Calculated properties

transition-state theory on ωB97M-V//r2SCAN+rVV10 gives the reaction O-H* + Ru(EtCp)2 → O-Ru(EtCp)* + EtCpH (Ru(EtCp)2 = bis(ethylcyclopentadienyl)ruthenium) at a full inhibitor layer of (3-aminopropyl)triethoxysilane (bound by APTES + H* → SiC7H18NO2* + C2H6O; 1.4 per nm²), less one molecule per cell, on amorphous SiO$_2$ surface with an OH density of 4.1 nm⁻² (A = 1.45 nm², P = 10 Pa) (remark: not checked against measurements; one patch of a glass that a learned potential made; the product can fall back, so it assumes a further step that takes 1 s; the slab has a lower form; with estimated vibrations) a log10 of the net turnover frequency in s⁻¹ at 150 °C, neglecting competing reactions of -22.2, a log10 of the net turnover frequency in s⁻¹ at 250 °C, neglecting competing reactions of -18.1 and a log10 of the net turnover frequency in s⁻¹ at 350 °C, neglecting competing reactions of -15.7. transition-state theory on r2SCAN+rVV10 gives the reaction N-H* + Hf(OiPr)4 → N-Hf(OiPr)3* + iPrOH (Hf(OiPr)4 = tetraisopropoxohafnium) at a full inhibitor layer of acetylacetone (enol) (bound by Hacac + NH2* → C5H7O2* + NH3; 3.4 per nm²), less one molecule per cell, on amorphous Si3N4 with 4.3 NH2 and 4.3 NH per nm² (1.16 nm² cell, gas at 10 Pa) (remark: not checked against measurements; crowded by its periodic images; from a constrained structure, not a true saddle; its edge-sharing tetrahedra may be unusually reactive; one patch of a glass that a learned potential made; the slab has a lower form; with estimated vibrations) a log10 of the net turnover frequency in s⁻¹ at 150 °C, neglecting competing reactions of -22.4, a log10 of the net turnover frequency in s⁻¹ at 250 °C, neglecting competing reactions of -19.3 and a log10 of the net turnover frequency in s⁻¹ at 350 °C, neglecting competing reactions of -17.2. transition-state theory on optB88-vdW//r2SCAN+rVV10 predicts that the reaction [C2H5S]* + HfCl4 → Cl* + [C2H5S]HfCl3 at a full inhibitor layer of ethanethiol (bound by EtSH → C2H5S* + ½ H2; 6.1 per nm²) on clean (110) surface of tungsten (A = 1.48 nm², P = 10 Pa) (remark: not checked against measurements; from a constrained structure, not a true saddle; the separated products may be too high; the top may be a constrained point on the way into the layer; with estimated vibrations) has a log10 of the net turnover frequency in s⁻¹ at 150 °C, neglecting competing reactions of -23.1, a log10 of the net turnover frequency in s⁻¹ at 250 °C, neglecting competing reactions of -18.9 and a log10 of the net turnover frequency in s⁻¹ at 350 °C, neglecting competing reactions of -16.1. transition-state theory on optB88-vdW//r2SCAN+rVV10 predicts that the reaction F* + H2 → H* + HF on TiN(111), with a full layer of F in the places of the next N (0.93 nm² cell, gas at 10 Pa) (remark: r2SCAN+rVV10 missed its lab check on barriers) has a log10 of the net turnover frequency in s⁻¹ at 150 °C, neglecting competing reactions of -20.4, a log10 of the net turnover frequency in s⁻¹ at 250 °C, neglecting competing reactions of -16.0, a log10 of the net turnover frequency in s⁻¹ at 350 °C, neglecting competing reactions of -13.0 and a log10 of the net turnover frequency in s⁻¹ at 450 °C, neglecting competing reactions of -10.9. transition-state theory on r2SCAN+rVV10 predicts that the reaction Ru(C6H6)(chd) → Ru(C6H6)* + chd (Ru(C6H6)(chd) = (benzene)(1,3-cyclohexadiene)ruthenium) on amorphous HfO2 with 6.7 OH per nm² (1.19 nm² cell, gas at 10 Pa) (remark: this method missed its lab check on sticking probabilities; a higher saddle may lie on the way; a lower path may exist; a structure isn't fully relaxed; crowded by its periodic images; one patch of a glass that a learned potential made; the saddle covers only part of the step; the saddle may be that of another motion; with estimated vibrations) has a log10 of the net turnover frequency in s⁻¹ at 150 °C, neglecting competing reactions of -22.5, a log10 of the net turnover frequency in s⁻¹ at 250 °C, neglecting competing reactions of -18.4, a log10 of the net turnover frequency in s⁻¹ at 350 °C, neglecting competing reactions of -15.8 and a log10 of the net turnover frequency in s⁻¹ at 450 °C, neglecting competing reactions of -13.9. transition-state theory on r2SCAN+rVV10 predicts that the reaction [C5H6O2]H* + Hf(NMe2)4 → [C5H6O2]Hf(NMe2)3* + HNMe2 (Hf(NMe2)4 = tetrakis(dimethylamido)hafnium) at a full inhibitor layer of acetylacetone (enol) (bound by Hacac → C5H7O2* + ½ H2; 2.5 per nm²) on clean (0001) surface of ruthenium (A = 1.57 nm², P = 10 Pa) (remark: not checked against measurements; with estimated vibrations) has a log10 of the net turnover frequency in s⁻¹ at 150 °C, neglecting competing reactions of -3.6, a log10 of the net turnover frequency in s⁻¹ at 250 °C, neglecting competing reactions of -4.2 and a log10 of the net turnover frequency in s⁻¹ at 350 °C, neglecting competing reactions of -4.6. transition-state theory on r2SCAN+rVV10 gives the reaction SiH3Me → SiH2Me* + H* (SiH3Me = methylsilane) on amorphous Al$_2$O$_3$ surface with an OH density of 7.2 nm⁻² (A = 1.11 nm², P = 10 Pa) (remark: this method missed its lab check on sticking probabilities; includes a surface proton's move; one patch of a glass that a learned potential made; the product can fall back, so it assumes a further step that takes 1 s; the slab has a lower form; with estimated vibrations) a log10 of the net turnover frequency in s⁻¹ at 150 °C, neglecting competing reactions of -18.7, a log10 of the net turnover frequency in s⁻¹ at 250 °C, neglecting competing reactions of -17.9, a log10 of the net turnover frequency in s⁻¹ at 350 °C, neglecting competing reactions of -17.3 and a log10 of the net turnover frequency in s⁻¹ at 450 °C, neglecting competing reactions of -16.9. transition-state theory on rev-vdW-DF2//r2SCAN+rVV10 predicts that the reaction Mo(NtBu)2(NMe2)2 → Mo(NtBu)(NMe2)2* + NtBu* (Mo(NtBu)2(NMe2)2 = bis(tert-butylimido)bis(dimethylamido)molybdenum) at a full inhibitor layer of bis(dimethylamino)dimethylsilane (bound by SiMe2(NMe2)2 → SiC6H17N2* + ½ H2; 2.0 per nm²) on bare Mo(110) (1.54 nm² cell, gas at 10 Pa) (remark: not checked against measurements; from a constrained structure, not a true saddle; its electronic state is in doubt; the final products' energy is unknown; with estimated vibrations) has a log10 of the net turnover frequency in s⁻¹ at 150 °C, neglecting competing reactions of -74.6, a log10 of the net turnover frequency in s⁻¹ at 250 °C, neglecting competing reactions of -61.5 and a log10 of the net turnover frequency in s⁻¹ at 350 °C, neglecting competing reactions of -52.7.